DFT results

β-Si3N4(0001), surface coverage 6.0 NH2 nm⁻² and 6.0 NH nm⁻², reaction N-SiH2(NEt2)* + NH2 → N-SiH(NH2)(NEt2)* + H (ligand's substitution by a radical; following N-H* + SiH2(NEt2)2 → N-SiH2(NEt2)* + HNEt2; the grafted Si is bonded to one NH of the surface), surface supercell of 1.50 nm²
functional: RPBE//r2SCAN+rVV10
remark: not checked against measurements
reaction energy (from the separated reactants to the separated products): -0.50 eV
reaction energy (from the separated reactants to the adsorbed products, before desorption): -0.47 eV
desorption energy of the gaseous product: -0.04 eV